Within r2SCAN with HSE06 band edges, amorphous HfSiO$_4$ covered by crystalline CuRu, with 7 interfacial O atoms per nm² (remark: a learned potential made the glass; doubtful) is found to have a p-type SBH of 2.784 eV.
Within dielectric-dependent PBE0, the amorphous La$_{0.8}$Al$_{0.2}$O$_{1.5}$–4H-SiC interface (remark: a learned potential made the glass) is found to have a calculated insulator band gap of 5.488 eV.
Sc$_2$C (0001) (P-3m1)/YRh$_2$ (111) (Fd-3m) was studied in r2SCAN+rVV10, where its W$_{sep}$ equals 2.41 J/m², its shortest interatomic distance across the interface equals 2.48 angstrom and its ΔΦ (Sc$_2$C relative to YRh$_2$) equals 0.59 eV.
Within r2SCAN+rVV10 with HSE06 band edges, the monolayer WS$_2$/ZrN (100) interface (remark: this method failed a lab check: a barrier's change between two contacts, against spectra) is found to have an n-type SBH of 0.214 eV and a p-type SBH of 1.853 eV.
RbI (100) (Fm-3m)/MgTi$_2$O$_5$ (110) (Cmcm) was studied in r2SCAN+rVV10, where its W$_{sep}$ equals 0.47 J/m², its shortest interatomic distance across the interface equals 2.84 angstrom and its interfacial dipole shift equals -0.49 eV.
ScNbO$_4$ (110) (P2/c)/PbSe (110) (Fm-3m) was studied in r2SCAN+rVV10, where its W$_{sep}$ equals 0.52 J/m², its shortest interatomic distance across the interface equals 2.38 angstrom and its interfacial dipole shift equals -0.25 eV.
Within r2SCAN with HSE06 band edges, the Pt/CdTe (110) contact (remark: this method failed a lab check: a barrier's change between two contacts on one III–V crystal; this method failed a lab check: a barrier's change between two nitrides or other such compounds on Si or Ge) is found to have an n-type SBH of 0.12 eV and a p-type SBH of 1.12 eV. As measured, Pt on CdTe has a Schottky barrier for electrons of 0.89 eV (300 K, n-type) and a Schottky barrier for holes of 0.75 eV (p-type).
P4/mmm FePt(100) on C2/m Lu2Si2O7(110) was studied in r2SCAN+rVV10, where its shortest interatomic distance across the interface equals 1.99 angstrom and its interfacial dipole shift equals 0.81 eV.
Within r2SCAN with HSE06 band edges, the Fe$_2$As/GaN (0001) contact (remark: this method failed its lab check) is found to have an n-type SBH of 0.28 eV and a p-type SBH of 2.88 eV.
Within DFT (r2SCAN), the ScNiGa$_2$/In$_2$AsP (001) contact is found to have an interface energy per unit area of 0.02 J/m².
TiSi$_2$ (010) (Fddd)/ZrO$_2$ (001) (P4$_2$/nmc) was studied in r2SCAN+rVV10 (remark: this method failed a lab check: work of separation), where its W$_{sep}$ equals 1.51 J/m².
the Hf$_2$Pd/GaN (10-10) contact was studied in r2SCAN with HSE06 band edges (remark: this method failed its lab check), where its n-type SBH equals 0.70 eV and its p-type SBH equals 2.46 eV.
Within r2SCAN+rVV10, an Au (111)/YF$_3$ (001) stack (remark: this method failed a lab check: a work of adhesion's change between two substrates) is found to have a W$_{sep}$ of 0.52 J/m², a work of adhesion (capped at twice the metal surface energy) of 0.52 J/m² and a contact angle of 125 deg.
Within r2SCAN+rVV10 with HSE06 band edges, the CuGaTe$_2$ (103) (I-42d)/CuInSe$_2$ (103) (I-42d) interface, coincidence cell 2 (remark: not checked against measurements) is found to have a valence band offset ΔE$_v$ (positive if lower in CuInSe$_2$) of 0.45 eV and a conduction band offset ΔE$_c$ (positive if lower in CuInSe$_2$) of 0.91 eV.
Zr on 3C-SiC(001) was studied in DFT (r2SCAN), where its interface energy per unit area equals 0.67 J/m².
PtSeS on WSeS was studied in r2SCAN+rVV10 with HSE06 band edges (remark: this method failed a lab check: barrier for holes), where its valence band offset ΔE$_v$ (positive if lower in PtSeS) equals 0.780 eV.
Nb$_2$AlC (0001) (P6$_3$/mmc)/TiSi$_2$ (010) (Cmcm) was studied in r2SCAN+rVV10, where its W$_{sep}$ equals 4.70 J/m², its shortest interatomic distance across the interface equals 2.56 angstrom and its ΔΦ (Nb$_2$AlC relative to TiSi$_2$) equals -0.48 eV.
Within r2SCAN with hybrid band edges, the amorphous Sr$_{0.6}$Hf$_{0.4}$O$_{1.4}$–SiGe interface (remark: a learned potential made the glass; this method failed its lab check) is found to have a ΔE$_c$ (barrier for electrons) of 1.91 eV and a ΔE$_v$ (barrier for holes) of 2.78 eV.
Within r2SCAN+rVV10, CoSn (0001) (P6/mmm)/MoSi$_2$ (110) (I4/mmm) is found to have a W$_{sep}$ of 4.28 J/m², a shortest interatomic distance across the interface of 2.34 angstrom and a ΔΦ (CoSn relative to MoSi$_2$) of 0.56 eV.
Within r2SCAN+rVV10, I4/mmm Th2N2Te(101) on F-43m AlAs(110) is found to have a W$_{sep}$ of 0.64 J/m², a shortest interatomic distance across the interface of 1.81 angstrom and an interfacial dipole shift of -1.38 eV.
the CdS (110) (F-43m)/K$_3$Sb (0001) (P6$_3$/mmc) interface was studied in r2SCAN+rVV10 with HSE06 band edges, where its valence band offset ΔE$_v$ (positive if lower in K$_3$Sb) equals -2.08 eV and its conduction band offset ΔE$_c$ (positive if lower in K$_3$Sb) equals -0.84 eV.
Within r2SCAN+rVV10, I4/mmm Ca4Bi2O(001) on F-43m AlAs(110) is found to have a W$_{sep}$ of 0.44 J/m², a shortest interatomic distance across the interface of 2.88 angstrom and an interfacial dipole shift of -0.71 eV.
Within r2SCAN+rVV10 with HSE06 band edges, ZnTe (110) (F-43m) contacted by Ti$_3$Ge (110) (I-4) (remark: this method failed a lab check: a barrier's change between two metals on one substrate) is found to have an n-type SBH of 1.10 eV and a p-type SBH of 0.93 eV.
Within r2SCAN with hybrid band edges, the amorphous Ca$_{0.7}$Si$_{0.3}$O$_{1.3}$–4H-SiC interface (remark: a learned potential made the glass; this method failed a lab check: barrier for electrons) is found to have a ΔE$_c$ (barrier for electrons) of 0.688 eV.
amorphous Al0.7Ge0.3O1.65 on GaN was studied in r2SCAN with hybrid band edges (remark: a learned potential made the glass), where its ΔE$_v$ (barrier for holes) equals 1.644 eV.
the amorphous Sn$_x$Si$_{1-x}$O$_2$ (x = 0.6)–GaN interface was studied in r2SCAN with hybrid band edges (remark: a learned potential made the glass; this method failed a lab check: barrier for electrons), where its ΔE$_c$ (barrier for electrons) equals -0.202 eV.
Within r2SCAN+rVV10, Rh (100) (Fm-3m)/TmN (100) (Fm-3m) (remark: this method failed a lab check: work of separation) is found to have a W$_{sep}$ of 2.36 J/m².
Within r2SCAN with HSE06 band edges, the CrB/ZnSe (001) contact (remark: this method failed its lab check) is found to have an n-type SBH of 1.16 eV and a p-type SBH of 1.13 eV.
Within HSE06+SOC, GaP/In0.125Ga0.875As0.5P0.5 on AlAs0.0625P0.9375(001) is found to have a conduction band offset ΔE$_c$ (positive if lower in GaP) of 0.070 eV, a valence band offset ΔE$_v$ (positive if lower in In$_{0.125}$Ga$_{0.875}$As$_{0.5}$P$_{0.5}$) of -0.395 eV, a calculated band gap of GaP of 2.112 eV and a calculated band gap of In$_{0.125}$Ga$_{0.875}$As$_{0.5}$P$_{0.5}$ of 1.787 eV.
the WS$_2$ (0001) (P6$_3$/mmc)/ZrO$_2$ (110) (P2$_1$/c) interface was studied in r2SCAN+rVV10 with HSE06 band edges, where its valence band offset ΔE$_v$ (positive if lower in ZrO$_2$) equals 1.31 eV and its conduction band offset ΔE$_c$ (positive if lower in ZrO$_2$) equals -2.39 eV.
the RuGa$_2$ (001) (Fddd)/GeTe (111) (Fm-3m) interface was studied in r2SCAN+rVV10 with HSE06 band edges, where its valence band offset ΔE$_v$ (positive if lower in GeTe) equals 0.33 eV and its conduction band offset ΔE$_c$ (positive if lower in GeTe) equals 0.64 eV.
Within r2SCAN+rVV10, CoSi (110) (P2$_1$3)/Lu$_2$WO$_6$ (001) (P2/c) is found to have a shortest interatomic distance across the interface of 1.66 angstrom and an interfacial dipole shift of 1.11 eV.